atomic F adsorbed on Al-terminated RuAl(100) precovered with 7.4 C per nm², 1.07 nm² cell
functional: rev-vdW-DF2
remark: the surface itself rearranges; the layer rearranges into a lower form than its reference; the layer has a lower arrangement that the search missed; the search may have missed a lower arrangement of the layer
shortest F–Al bond length between adsorbate and surface: 1.70 Å